{"formula": "HgLi2GeO4", "sg": "C2221", "xc": "MS2", "remark": "doubtful", "reciprocal of the direction-averaged inverse hole effective mass [m_0]": 1.962}
{"formula": "InNbO4 (indium orthoniobate)", "sg": "P-4m2", "case": "at 4 GPa", "xc": "GGA-PBEsol", "reciprocal of the direction-averaged inverse hole effective mass [m_0]": 1.516}